## NiPd in R-3m, #166, uniaxially strained by -1.5% along [11-20]
PBE results
mean transverse strain: 0.472 %

## AuCuSn2 in P-31m, -1.2% uniaxial strain along [1-100]
PBEsol results
mean transverse strain: 0.463 %

## Ge5Na in P-421m, #113, uniaxially strained by +2% along [110]
r2SCAN results
mean transverse strain: -0.246 %

## CoTe2Zn in R3m, #160, uniaxially strained by +1.5% along [1-100]
PBEsol results
mean transverse strain: -0.510 %

## MoS4V in P-3m1, #164, uniaxially strained by +1% along [1-100]
PBE+D3(BJ) results
mean transverse strain: -0.188 %

## SrAl2Si2 in P-3m1, +1% uniaxial strain along [0001]
PBEsol results
mean transverse strain: -0.173 %

## In8TeS3Se4 in P3m1, +2% uniaxial strain along [1-100]
r2SCAN+D3(BJ) results
mean transverse strain: -0.548 %

## Li4Mg2PbSn in R-3m, #166, uniaxially strained by +1.5% along [0001]
PBE results
mean transverse strain: -0.062 %